Computed values

| Formula | System | Theory | Remark | Result |
|---|---|---|---|---|
| fluorinated monoclinic HfO$_{2}$(001) with 7.6 × 10¹⁴ bridging F atoms/cm² | surface Hf atom (bonded to 4 O and 2 F, and to F of the adsorbate; 1.1 Å below the adsorbate-free surface's top heavy atom) beside intact adsorbed CHF3, at a coverage of 0.95/nm² | r2SCAN on r2SCAN+rVV10 geometries | one of several forms of this termination; the surface is metastable, as it has a lower form | ground-state QTAIM charge of Hf 2.66 e; Q$_{Bader}$ of Hf (final state, incl. core-hole charge) 2.84 e |
| α-cristobalite SiO$_{2}$(101) surface with 4.9 single silanol groups per nm² | band of the O-H stretch of OH bonded to In (one mode per cell) at the reacting site after the step In-O-H* + HfCl4 → In-O-HfCl3* + HCl (earlier: InMe3 binds at O-H and loses Me as CH4, then H2O replaces the grafted group's Me with OH, releasing CH4 (twice)), cell covering 1.6 square nanometres | r2SCAN+rVV10 | such values missed their lab check in r2SCAN+rVV10; the product may have lower forms | harmonic wavenumber 3819 cm-1; band position with Morse anharmonic correction 3634 cm-1; harmonic wavenumber after deuteration (H → D) 2781 cm-1 |